Computed values

Crystal, Space group, Theory, Calculated smallest direct gap [eV]
Ca2MoO5, No. 5, HSE06, 4.574